DFT results

According to r2SCAN, an added carbon atom in amorphous Ta₅₀C₂₅N₂₅ (in one cell, at the most stable site, with nearby atoms C 1.46, Ta 2.14, Ta 2.28, Ta 2.39, Ta 2.46, Ta 2.47, Ta 2.68 Å away) (remark: a learned potential made the glass) has a lowest of the three normal-mode frequencies of carbon in a rigid host of 412 1/cm, a ν_2 of C (fixed host, ν_1 ≤ ν_2 ≤ ν_3) of 508 1/cm and a highest of the three local vibrational mode (LVM) frequencies of C in the frozen host of 873 1/cm.